Calculated properties

Ca3STe2 [P-3m1] by HISS -> calculated band gap 2.55 eV